DFT results

Within PBEsol ΔSCF on r²SCAN+rVV10 geometries, a C atom (in C12H31N4W; bonded to 3 H and N; 0.9 Å above the adsorbate-free surface's top heavy atom) of reacted W(NtBu)2(NMe2)2 (turned into C12H31N4W (with H from the slab, on O)) on amorphous Al2O3 with 7.2 OH per nm² (coverage 0.45 per nm²) (remark: not checked against measurements; one small patch, and a learned potential made the glass; the surface is metastable, as it has a lower form; other products may be lower) is found to have a core-level C 1s binding-energy shift (relative to C bonded to 3 H and N in gaseous W(NtBu)2(NMe2)2) of 0.58 eV.

Within PBE0-D3(BJ), the gas-phase reaction NHCl2 → NCl2 + H (remark: not checked against measurements) is found to have a bond dissociation enthalpy at 298 K of 316.0 kJ/mol and a reaction entropy at 298 K and 1 bar of 111 J/(mol K).